DFT results

| compound | space group | functional | a-axis lattice constant [Å] | lattice constant c [Å] | crystal density [g cm⁻³] | average nearest-neighbor distance [Å] | average distance from Ga to its 6 nearest neighbors [Å] |
|---|---|---|---|---|---|---|---|
| ScGaN2 | P4/mmm | DFT-PBE | 3.120 | 4.451 | 5.467 | 2.206 | 2.213 |